First-principles data

1. monoclinic MoWSi₄(100) surface (No. 12), 7.8 Å film: DFT (PBEsol) average nearest-neighbor distance 2.535 angstrom, slab thickness between the outermost nuclei 6.316 angstrom, minimum nearest-neighbour distance 2.524 angstrom
2. rhombohedral TaVC₂(10-10) surface (No. 166), 5.2 Å film: DFT-LDA average nearest-neighbor distance 1.951 angstrom, slab thickness between the outermost nuclei 4.199 angstrom, minimum nearest-neighbour distance 1.879 angstrom
3. trigonal CoSO (No. 156), 2D form, 3 layers: PBE+D3(BJ) average nearest-neighbor distance 2.026 angstrom, vertical distance between the top and bottom atoms 11.29 angstrom, average interlayer spacing 4.547 angstrom
4. CoNiGeSi (Pmm2), (110) surface, 8.9 Å film: r2SCAN meta-GGA average nearest-neighbor distance 2.321 angstrom, slab thickness between the outermost nuclei 6.852 angstrom, minimum nearest-neighbour distance 2.223 angstrom
5. CdGeBr₂Cl₄, 2D form: DFT (PBEsol) average nearest-neighbor distance 2.397 angstrom, vertical distance between the top and bottom atoms 3.058 angstrom, a 6.510 angstrom, b 11.03 angstrom, mean separation ⟨d⟩ between bromine and its 2 closest neighbors 2.596 angstrom, mean separation ⟨d⟩ between chlorine and its 2 closest neighbors 2.473 angstrom
6. trigonal WSeTe (No. 164), 2D form, 1 layer: rVV10 average nearest-neighbor distance 2.644 angstrom, vertical distance between the top and bottom atoms 3.532 angstrom, a 3.469 angstrom
7. monoclinic Co₃Pt₂PdO₆(010) surface (No. 12), 8.4 Å film: DFT (PBEsol) average nearest-neighbor distance 1.887 angstrom, slab thickness between the outermost nuclei 6.989 angstrom, minimum nearest-neighbour distance 1.823 angstrom
8. rhombohedral Zr₂Hf₂C₃N(11-20) surface (No. 166), 4.9 Å film: DFT (PBEsol) average nearest-neighbor distance 2.234 angstrom, slab thickness between the outermost nuclei 3.241 angstrom, minimum nearest-neighbour distance 2.192 angstrom
9. monoclinic SnHfS₄ (No. 12), 2D form, 3 layers: PBE+D3(BJ) average nearest-neighbor distance 2.548 angstrom, vertical distance between the top and bottom atoms 14.60 angstrom, average interlayer spacing 5.828 angstrom
10. sinoite (Si₂N₂O), (010)-oriented surface, 5.5 Å film: DFT (PBE) average nearest-neighbor distance 1.640 angstrom, slab thickness between the outermost nuclei 4.246 angstrom, minimum nearest-neighbour distance 1.615 angstrom
11. orthorhombic AgW₃(010) surface (No. 65), 8.8 Å film: DFT (PBEsol) average nearest-neighbor distance 2.645 angstrom, slab thickness between the outermost nuclei 6.863 angstrom, minimum nearest-neighbour distance 2.564 angstrom
12. tetragonal Ag₂Sc(110) surface (No. 139), 7.6 Å film: DFT (PBE) average nearest-neighbor distance 2.886 angstrom, slab thickness between the outermost nuclei 5.001 angstrom, minimum nearest-neighbour distance 2.877 angstrom
13. orthorhombic NbTiO₄(100) surface (No. 65), 13.2 Å film: DFT (PBEsol) average nearest-neighbor distance 1.907 angstrom, slab thickness between the outermost nuclei 12.79 angstrom, minimum nearest-neighbour distance 1.810 angstrom
14. trigonal ZnMgO₂(11-20) surface (No. 156), 8.2 Å film: DFT (PBEsol) average nearest-neighbor distance 1.923 angstrom, slab thickness between the outermost nuclei 6.577 angstrom, minimum nearest-neighbour distance 1.866 angstrom
15. IrCuAl2 (P4/mmm), (110) surface, 4.2 Å film: DFT (PBEsol) average nearest-neighbor distance 2.547 angstrom, slab thickness between the outermost nuclei 2.151 angstrom, minimum nearest-neighbour distance 2.540 angstrom
16. tetragonal Cu₂ThGe₂(100) surface (No. 139), 8.3 Å film: DFT (PBEsol) average nearest-neighbor distance 2.529 angstrom, slab thickness between the outermost nuclei 6.526 angstrom, minimum nearest-neighbour distance 2.370 angstrom
17. rhombohedral NbTaCN(11-20) surface (No. 160), 4.7 Å film: DFT (PBE) average nearest-neighbor distance 2.144 angstrom, slab thickness between the outermost nuclei 3.191 angstrom, minimum nearest-neighbour distance 2.079 angstrom
18. tetragonal FeO(101) surface (No. 131), 7.4 Å film: DFT (PBE) (remark: not the ground state) average nearest-neighbor distance 1.885 angstrom, slab thickness between the outermost nuclei 6.596 angstrom, minimum nearest-neighbour distance 1.869 angstrom
19. CdSnO3 (Pnma), (001) surface, 8.2 Å film: DFT (PBEsol) average nearest-neighbor distance 2.085 angstrom, slab thickness between the outermost nuclei 7.242 angstrom, minimum nearest-neighbour distance 1.978 angstrom
20. monoclinic Fe₂SbAsS₂(010) surface (No. 7), 11.6 Å film: DFT (PBE) (remark: doubtful) average nearest-neighbor distance 2.260 angstrom, slab thickness between the outermost nuclei 10.60 angstrom, minimum nearest-neighbour distance 2.110 angstrom
21. trigonal In₃As₂Sb(11-20) surface (No. 156), 8.8 Å film: DFT (PBEsol) average nearest-neighbor distance 2.656 angstrom, slab thickness between the outermost nuclei 7.674 angstrom, minimum nearest-neighbour distance 2.613 angstrom
22. orthorhombic W₃TaSi₈(010) surface (No. 65), 3.9 Å film: DFT (PBEsol) average nearest-neighbor distance 2.500 angstrom, slab thickness between the outermost nuclei 2.481 angstrom, minimum nearest-neighbour distance 2.467 angstrom
23. monoclinic Ni₂GeSi(100) surface (No. 4), 9.2 Å film: DFT (PBEsol) average nearest-neighbor distance 2.331 angstrom, slab thickness between the outermost nuclei 8.059 angstrom, minimum nearest-neighbour distance 2.246 angstrom
24. orthorhombic AgMo₄(010) surface (No. 69), 6.6 Å film: DFT (PBE) average nearest-neighbor distance 2.659 angstrom, slab thickness between the outermost nuclei 4.691 angstrom, minimum nearest-neighbour distance 2.592 angstrom
25. orthorhombic Al₂VSc(110) surface (No. 47), 4.6 Å film: DFT (PBEsol) average nearest-neighbor distance 2.566 angstrom, slab thickness between the outermost nuclei 2.774 angstrom, minimum nearest-neighbour distance 2.090 angstrom
26. rhombohedral HfSnGe₂(11-20) surface (No. 160), 6.5 Å film: DFT (PBE) (remark: doubtful: the cells may differ in a second way, such as a distortion that only some of them made, so their differences needn't come from the stated change) average nearest-neighbor distance 2.696 angstrom, slab thickness between the outermost nuclei 4.693 angstrom, minimum nearest-neighbour distance 2.611 angstrom
27. hexagonal NbSiC₂(11-20) surface (No. 186), 8.0 Å film: DFT (PBE) average nearest-neighbor distance 1.913 angstrom, slab thickness between the outermost nuclei 6.614 angstrom, minimum nearest-neighbour distance 1.818 angstrom
28. hexagonal TaC(10-10) surface (No. 186), 11.8 Å film: DFT (PBEsol) average nearest-neighbor distance 2.041 angstrom, slab thickness between the outermost nuclei 10.75 angstrom, minimum nearest-neighbour distance 1.968 angstrom
29. tetragonal Sn₂Cu₂AuPd(100) surface (No. 107), 4.0 Å film: DFT (PBE) average nearest-neighbor distance 2.615 angstrom, slab thickness between the outermost nuclei 2.079 angstrom, minimum nearest-neighbour distance 2.560 angstrom
30. hcp Ag (P63/mmc), (0001) surface, 16.4 Å film: DFT (PBEsol) average nearest-neighbor distance 2.862 angstrom, slab thickness between the outermost nuclei 14.02 angstrom, minimum nearest-neighbour distance 2.860 angstrom
31. trigonal AlInCu₂Se₄(11-20) surface (No. 164), 9.9 Å film: DFT (PBE) average nearest-neighbor distance 2.411 angstrom, slab thickness between the outermost nuclei 8.424 angstrom, minimum nearest-neighbour distance 2.309 angstrom
32. face-centered cubic Pd(001) surface, 15.5 Å film: DFT (PBEsol) average nearest-neighbor distance 2.728 angstrom, slab thickness between the outermost nuclei 13.49 angstrom, minimum nearest-neighbour distance 2.718 angstrom